Relaxed structures from a DFT study of the ligand transfer F* + Hhfac → hfac* + HF, which hands hfac to a top Hf atom (originally bonded to 5 F and 1 O) on amorphous HfO2 with 6.7 F per nm²

They can include metastable forms and reference structures, such as a clean host or a free molecule. Learned potentials proposed many of the starting structures, and made any amorphous part.

A slab (C5F14H8Hf28O57), relaxed in r2SCAN+rVV10 with the first 49 atoms held:
112
Lattice="11.0452 0 0 -0.3012 10.8186 0 0 0 30" pbc="T T F"
H 3.936 6.808 6
O 4.147 7.473 6.655
H 0.503 1.544 7.021
H 2.618 3.776 7.005
O 1.034 0.885 7.479
O 1.971 3.436 7.627
H 6.892 8.544 7.691
O 1.544 9.102 7.87
O 9.528 8.735 8.066
Hf 3.057 7.979 8.209
H 4.377 10.627 8.22
O 2.018 6.307 8.3
O 4.565 9.685 8.312
O 6.901 8.257 8.61
Hf -0.088 9.996 8.559
O 10.165 4.413 8.75
Hf 2.333 1.742 8.914
O 4.261 1.958 8.916
Hf 1.026 4.792 8.981
H 6.879 6.044 8.958
O 9.872 0.572 9.287
O 6.962 5.309 9.578
O 7.571 2.533 9.751
Hf 8.725 8.243 9.782
O 1.72 0.124 9.932
Hf 5.617 9.168 10.042
O 1.548 3.061 10.13
Hf 8.717 4.309 10.109
O 3.958 7.954 10.117
Hf 5.618 2.347 10.356
O 9.403 6.454 10.389
O 10.53 9.066 10.431
O 5.564 0.263 10.567
Hf 8.797 1.012 10.78
O 7.66 9.826 10.836
O 0.983 5.385 10.872
O 5.046 4.194 10.951
O 6.887 7.56 10.973
O 9.74 2.813 11.216
Hf 6.206 5.764 11.69
O 1.466 8.172 11.661
Hf 0.733 10.249 11.7
Hf -0.152 6.857 11.828
Hf 0.517 3.438 11.92
O 7.726 4.499 11.956
O 4.279 2.079 12.061
O 6.846 1.814 12.203
Hf 3.387 7.977 12.179
O 5.192 9.052 12.168
O 9.96 0.184 12.256
O 0.989 1.502 12.341
O 4.185 6.146 12.362
O 10.294 5.047 12.607
O 2.791 10.202 12.58
Hf 5.136 0.304 12.657
Hf 7.385 8.71 12.741
Hf 4.025 3.969 12.8
O 9.407 8.121 12.805
O 2.041 4.129 13.184
O 6.856 6.837 13.386
O 6.68 10.449 13.524
Hf 7.371 3.167 13.625
O 5.771 4.366 13.654
O 0.428 9.9 13.718
O 0.395 6.865 13.93
Hf 10.754 1.072 13.979
O -0.048 3.153 14.236
O 2.975 8.114 14.231
O 8.807 1.776 14.304
O 3.782 2.809 14.548
O 4.443 0.164 14.588
Hf 10.292 5.138 14.588
O 8.308 4.731 14.729
Hf 10.137 8.605 14.757
Hf 2.222 10.113 14.762
O 7.886 8.68 14.9
O 1.542 1.206 15.003
Hf 1.896 3.324 15.118
Hf 7.875 0.2 15.17
O 6.443 1.812 15.199
Hf 7.481 6.598 15.239
O 9.575 10.521 15.328
O 3.35 5.294 15.396
Hf 1.912 6.864 15.394
O 9.476 6.816 15.615
F 5.481 7.148 15.747
O 0.852 5.033 15.83
O 0.948 8.629 15.854
Hf 4.545 1.669 15.959
F 3.267 0.01 16.63
F 5.116 3.625 16.818
F 6.762 5.488 16.83
F 2.79 2.644 16.866
Hf 4.614 5.593 16.866
F 3.072 7.124 17.101
F 7.002 10.68 17.101
H 6.333 0.513 17.627
F 5.497 1.082 17.835
O 3.475 4.902 18.491
O 5.282 6.897 18.506
F 0.871 4.681 19.378
F 5.245 9.508 19.473
C 3.08 5.449 19.563
C 4.705 7.222 19.572
C 3.6 6.591 20.149
C 1.914 4.703 20.22
C 5.337 8.436 20.269
F 2.262 3.442 20.488
F 6.632 8.204 20.51
H 3.186 6.961 21.072
F 1.517 5.282 21.359
F 4.74 8.727 21.431

A slab (C5F13H7Hf28O57), relaxed in r2SCAN+rVV10 with the first 49 atoms held:
110
Lattice="11.0452 0 0 -0.3012 10.8186 0 0 0 30" pbc="T T F"
H 3.936 6.808 6
O 4.147 7.473 6.655
H 0.503 1.544 7.021
H 2.618 3.776 7.005
O 1.034 0.885 7.479
O 1.971 3.436 7.627
H 6.892 8.544 7.691
O 1.544 9.102 7.87
O 9.528 8.735 8.066
Hf 3.057 7.979 8.209
H 4.377 10.627 8.22
O 2.018 6.307 8.3
O 4.565 9.685 8.312
O 6.901 8.257 8.61
Hf -0.088 9.996 8.559
O 10.165 4.413 8.75
Hf 2.333 1.742 8.914
O 4.261 1.958 8.916
Hf 1.026 4.792 8.981
H 6.879 6.044 8.958
O 9.872 0.572 9.287
O 6.962 5.309 9.578
O 7.571 2.533 9.751
Hf 8.725 8.243 9.782
O 1.72 0.124 9.932
Hf 5.617 9.168 10.042
O 1.548 3.061 10.13
Hf 8.717 4.309 10.109
O 3.958 7.954 10.117
Hf 5.618 2.347 10.356
O 9.403 6.454 10.389
O 10.53 9.066 10.431
O 5.564 0.263 10.567
Hf 8.797 1.012 10.78
O 7.66 9.826 10.836
O 0.983 5.385 10.872
O 5.046 4.194 10.951
O 6.887 7.56 10.973
O 9.74 2.813 11.216
Hf 6.206 5.764 11.69
O 1.466 8.172 11.661
Hf 0.733 10.249 11.7
Hf -0.152 6.857 11.828
Hf 0.517 3.438 11.92
O 7.726 4.499 11.956
O 4.279 2.079 12.061
O 6.846 1.814 12.203
Hf 3.387 7.977 12.179
O 5.192 9.052 12.168
O 9.94 0.184 12.269
O 0.971 1.495 12.353
O 4.176 6.145 12.358
Hf 5.153 0.32 12.648
O 10.303 5.041 12.612
O 2.768 10.195 12.582
Hf 7.388 8.708 12.748
Hf 4.04 3.964 12.814
O 9.403 8.118 12.823
O 2.053 4.096 13.198
O 6.858 6.837 13.382
O 6.693 10.461 13.526
Hf 7.39 3.179 13.608
O 5.782 4.399 13.642
O 0.406 9.892 13.732
O 0.403 6.854 13.936
Hf 10.726 1.056 13.998
O 2.983 8.099 14.234
O 8.793 1.77 14.341
O -0.045 3.138 14.253
O 4.435 0.139 14.551
O 3.809 2.757 14.561
Hf 10.309 5.13 14.597
O 8.327 4.73 14.727
Hf 10.12 8.605 14.779
Hf 2.22 10.105 14.758
O 7.849 8.66 14.923
O 1.531 1.174 15.023
O 6.409 1.933 15.013
Hf 1.915 3.286 15.131
Hf 7.779 0.229 15.195
Hf 7.472 6.577 15.234
O 3.367 5.228 15.401
Hf 1.926 6.848 15.395
O 9.505 10.509 15.361
O 9.474 6.811 15.622
O 0.874 5.015 15.836
F 5.471 7.081 15.764
Hf 4.631 1.609 15.928
O 0.957 8.609 15.86
F 3.056 10.816 16.645
F 6.42 0.166 16.732
F 6.76 5.408 16.804
F 2.84 2.585 16.859
F 5.158 3.503 16.922
Hf 4.626 5.504 16.872
F 3.092 7.056 17.105
O 3.475 4.839 18.502
O 5.301 6.815 18.505
F 0.872 4.615 19.381
F 5.331 9.433 19.402
C 3.075 5.407 19.561
C 4.71 7.169 19.553
C 3.593 6.558 20.129
C 1.908 4.671 20.227
C 5.345 8.39 20.236
F 2.265 3.42 20.534
F 6.619 8.124 20.553
H 3.172 6.948 21.04
F 1.498 5.277 21.348
F 4.703 8.741 21.357
